DFT results

Ga3Al2P4Sb (R3m), (11-20) surface, 3.9 Å film by HSE06 → calculated minimum direct band gap 2.639 eV
Zn7S3Se4 (R3m) by LDA → calculated largest eigenvalue gap in the neighborhood of the Fermi level 1.185 eV, calculated energy gap between occupied and unoccupied states 1.185 eV
tetragonal gold gallium selenide AuGaSe2 (P42/m), neutral Au-on-Se antisite (Au_Se), supercell size: 32 atoms, reference: pure elements by PBEsol+D3(BJ) (remark: doubtful: it includes the strain energy of another functional's geometry) → E_f 2.51 eV
rhombohedral Fe8Al3 intermetallic (R-3m) by EAM (force field) → K0 144 GPa